At the DFT (PBE) level, tetragonal scheelite BiVO4 (space group I41/a) (started as C2/c) shows an energy relative to the I41/a structure of 0.000 meV/atom.